r2SCAN+rVV10 predicts that the reaction Ge-Ge + HCl → Ge-Cl + H-Ge of one molecule with one Ge-Ge bond in amorphous-phase GeSe (at one 2.58 Å bond picked for a low transition state, with the attacked Ge bonded to 3 Se and 1 Ge, and the leaving Ge to 1 Se and 2 Ge at angles of 93° and 97° to the bond, at the transition state) (remark: a learned potential made the glass; the attacked bond doesn't fully break) has an imaginary normal-mode frequency with the remainder of the glass matrix immobilized of 583 1/cm, a Ge(attacked)–Ge(leaving) distance of 2.52 Å, a Ge–Cl_mol distance at the attacked Ge of 3.12 Å, a distance of the transferred hydrogen atom from the molecule's chlorine atom of 1.72 Å and a d(Ge_leaving–H_transferred) of 1.66 Å.
r2SCAN+rVV10 gives the reaction Ti-O + H2 → Ti-H + H-O of one molecule with one Ti-O bond in amorphous-phase SrTiO3 (at one 1.98 Å bond picked for a low transition state, with the attacked Ti bonded to 5 O, and the leaving O to 3 Ti and 1 Sr at angles of 96°, 107° and 156° to the bond, at the transition state) (remark: a learned potential made the glass; other bonds change too; reducing the cations instead may be far more favourable; the attacked bond doesn't fully break) an imaginary normal-mode frequency with the remainder of the glass matrix immobilized of 361 1/cm, a distance between the attacked Ti and the leaving O of 2.12 Å, a Ti–H attack distance (target atom to the attacking atom of the molecule) of 2.22 Å, a distance between the molecule's attacking and transferred hydrogen atoms of 1.05 Å and a d(O_leaving–H_transferred) of 1.18 Å.
r2SCAN+rVV10 predicts that the reaction Ge-Se + HF → Ge-F + H-Se of one molecule with one Ge-Se bond in amorphous-phase GeSe2 (at the transition state of one 2.4-Å bond, selected as giving a low product energy, whose attacked Ge carries 4 Se and whose leaving Se carries 2 Ge set at 79° to the bond) (remark: a learned potential made the glass; the highest of 2 saddles) has an imaginary normal-mode frequency with the remainder of the glass matrix immobilized of 884 1/cm, a distance between the attacked Ge and the leaving Se of 2.52 Å, a Ge–F_mol distance at the attacked Ge of 2.13 Å, a distance of the transferred hydrogen atom from the molecule's fluorine atom of 1.43 Å and a d(Se_leaving–H_transferred) of 1.60 Å.
r2SCAN+rVV10 predicts that the reaction P=O + H2 → P(H)-OH of one molecule with one P=O bond in amorphous Si28B6P4O75 (BPSG, 3 B : 2 P : 14 Si) (at one 1.45 Å bond picked for a low product, with the attacked P bonded to 4 O, and the double bond's O to 1 P, at the transition state) (remark: the glass is a bond-switching model; other bonds change too) has an imaginary normal-mode frequency with the remainder of the glass matrix immobilized of 1506 1/cm, an interatomic distance of the attacked P from the double-bond O of 1.53 Å, a P–H attack distance (target atom to the attacking atom of the molecule) of 1.69 Å, a distance between the molecule's attacking and transferred hydrogen atoms of 1.02 Å and a distance from the double bond's O to the transferred H of 1.30 Å.
r2SCAN+rVV10 predicts that the reaction Si-CH3 + H2S → Si-SH + CH4 of one molecule with one Si-CH3 bond in porous low-k organosilicate glass (SiCOH) with two methyl groups per three Si atoms (simulated as Si27C18O45H54) (at one 1.84 Å bond picked as typical, with the attacked Si bonded to O at 1.62, O at 1.62, O at 1.64 and C at 1.84 Å, and the leaving C to H at 1.09, H at 1.09, H at 1.10 and Si at 1.84 Å at angles of 111°, 111° and 111° to the bond, at the transition state) (remark: the glass is a bond-switching model) has an imaginary normal-mode frequency with the remainder of the glass matrix immobilized of 802 1/cm, a distance between the attacked Si and the leaving C of 2.15 Å, a Si–S_mol distance at the attacked Si of 2.57 Å, a distance of the transferred hydrogen atom from the molecule's sulfur atom of 1.81 Å and a d(C_leaving–H_transferred) of 1.30 Å.
r2SCAN+rVV10 gives the reaction As-Se + H2 → As-H + H-Se of one molecule with one As-Se bond in amorphous-phase As2Se3 (at one typical 2.45 Å bond of the attacked AsSe3 unit, leaving Se shared by 2 As with a bond angle of 85°, transition-state values) (remark: a learned potential made the glass) an imaginary normal-mode frequency with the remainder of the glass matrix immobilized of 377 1/cm, a distance between the attacked As and the leaving Se of 3.43 Å, an As–H attack distance (target atom to the attacking atom of the molecule) of 1.94 Å, a distance between the molecule's attacking and transferred hydrogen atoms of 0.89 Å and a d(Se_leaving–H_transferred) of 1.91 Å.
r2SCAN+rVV10 gives the reaction Si-Si + HCl → Si-Cl + H-Si of one molecule with one Si-Si bond in hydrogenated amorphous silicon, with 10% H (modelled as H12Si108) (at one 2.41 Å bond picked as typical, with the attacked Si bonded to 4 Si, and the leaving Si to 4 Si at angles of 90°, 107° and 118° to the bond, at the transition state) (remark: a learned potential made the glass; other bonds change too; the highest of 2 saddles) an imaginary normal-mode frequency with the remainder of the glass matrix immobilized of 633 1/cm, a Si(attacked)–Si(leaving) distance of 2.57 Å, a Si–Cl_mol distance at the attacked Si of 3.39 Å, a distance of the transferred hydrogen atom from the molecule's chlorine atom of 1.67 Å and a d(Si_leaving–H_transferred) of 2.23 Å.
r2SCAN+rVV10 predicts that the reaction Al-O + NH3 → Al-NH2 + H-O of one molecule with one Al-O bond in amorphous-phase Al2SiO5 (at one 1.72 Å bond picked for a low transition state and for a low product, with the attacked Al bonded to 4 O, and the leaving O to 2 Al at an angle of 169° to the bond, at the transition state) (remark: a learned potential made the glass; other bonds change too; the attacked bond doesn't fully break) has an imaginary normal-mode frequency with the remainder of the glass matrix immobilized of 84 1/cm, a distance between the attacked Al and the leaving O of 1.88 Å, an Al–N_mol distance at the attacked Al of 2.46 Å, a distance of the transferred hydrogen atom from the molecule's nitrogen atom of 1.83 Å and a d(O_leaving–H_transferred) of 1.02 Å.
r2SCAN+rVV10 gives the reaction Si-O + CH3OH → Si-OCH3 + H-O of one molecule with one Si-O bond in amorphous SiOCN network in which 11% of the atoms are hydrogen (simulation cell Si40O40N18C10H14) (at one 1.68 Å bond picked for a low product, with the attacked Si bonded to 2 O, 1 N and 1 C, and the leaving O to 2 Si at an angle of 153° to the bond, at the transition state) (remark: the glass is a bond-switching model) an imaginary normal-mode frequency with the remainder of the glass matrix immobilized of 161 1/cm, a distance between the attacked Si and the leaving O of 2.24 Å, a Si–O_mol distance at the attacked Si of 1.87 Å, a distance of the transferred hydrogen atom from the molecule's oxygen atom of 1.03 Å and a d(O_leaving–H_transferred) of 1.42 Å.
r2SCAN+rVV10 predicts that the reaction Zr-O + H2S → Zr-SH + H-O of one molecule with one Zr-O bond in amorphous-phase ZrO2 (transition-state structure, one representative bond of initial length 2.04 Å between the attacked Zr (bound to 6 O) and the departing O (bound to 3 Zr, at 106° and 142° to the bond)) (remark: a learned potential made the glass; other bonds change too; the attacked bond doesn't fully break) has an imaginary normal-mode frequency with the remainder of the glass matrix immobilized of 422 1/cm, a distance between the attacked Zr and the leaving O of 2.15 Å, a Zr–S_mol distance at the attacked Zr of 2.84 Å, a distance of the transferred hydrogen atom from the molecule's sulfur atom of 1.45 Å and a d(O_leaving–H_transferred) of 1.41 Å.
r2SCAN+rVV10 gives the reaction Si-C + CH3OH → Si-OCH3 + H-C of one molecule with one Si-C bond in organosilicate glass (SiCOH) with 25% of its bridges as Si-CH2-Si (Si32C16O48H32 model) (transition-state structure for one Si–C bond (initially 1.86 Å) chosen for its low-lying TS, where the attacked Si has 3 O and 1 C neighbors and the leaving C has 2 H and 2 Si, at 108°, 111° and 114° to the bond) (remark: the glass is a bond-switching model) an imaginary normal-mode frequency with the remainder of the glass matrix immobilized of 1038 1/cm, a distance between the attacked Si and the leaving C of 2.31 Å, a Si–O_mol distance at the attacked Si of 1.84 Å, a distance of the transferred hydrogen atom from the molecule's oxygen atom of 1.20 Å and a d(C_leaving–H_transferred) of 1.37 Å.
r2SCAN+rVV10 gives the reaction Si-O + H2S → Si-SH + H-O of one molecule with one Si-O bond in glassy phosphosilicate network of composition Si32P4O74 with 0.125 P atoms per Si (transition state of the reaction at one 1.63 Å bond chosen for a low-energy saddle point, where the Si under attack has 4 O neighbours and the leaving O has 2 Si, its other bond lying at 127° to this one) (remark: the glass is a bond-switching model) an imaginary normal-mode frequency with the remainder of the glass matrix immobilized of 729 1/cm, a distance between the attacked Si and the leaving O of 1.82 Å, a Si–S_mol distance at the attacked Si of 2.43 Å, a distance of the transferred hydrogen atom from the molecule's sulfur atom of 1.59 Å and a d(O_leaving–H_transferred) of 1.23 Å.
r2SCAN+rVV10 predicts that the reaction Si-CH3 + H2S → Si-SH + CH4 of one molecule with one Si-CH3 bond in amorphous hydrogenated silicon carbide (a-SiC:H) containing 42 at.% hydrogen (Si40C44H60 model) (at a typical 1.88 Å Si–C bond (attacked Si with CN = 4 to C, leaving C bound to 3 H + 1 Si, angles 106°, 108° and 120° to the bond), at the saddle point) (remark: the glass is a bond-switching model) has an imaginary normal-mode frequency with the remainder of the glass matrix immobilized of 104 1/cm, a distance between the attacked Si and the leaving C of 2.59 Å, a Si–S_mol distance at the attacked Si of 3.64 Å, a distance of the transferred hydrogen atom from the molecule's sulfur atom of 2.33 Å and a d(C_leaving–H_transferred) of 1.14 Å.
r2SCAN+rVV10 gives the reaction La-O + NH3 → La-NH2 + H-O of one molecule with one La-O bond in amorphous La2Hf2O7 (at one 2.57 Å bond picked as typical, with the attacked La bonded to 6 O, and the leaving O to 4 La at angles of 97°, 98° and 146° to the bond, at the transition state) (remark: a learned potential made the glass; other bonds change too; the attacked bond doesn't fully break; a higher saddle may lie on the way) an imaginary normal-mode frequency with the remainder of the glass matrix immobilized of 330 1/cm, a distance between the attacked La and the leaving O of 3.30 Å, a La–N_mol distance at the attacked La of 2.51 Å, a distance of the transferred hydrogen atom from the molecule's nitrogen atom of 2.81 Å and a d(O_leaving–H_transferred) of 0.97 Å.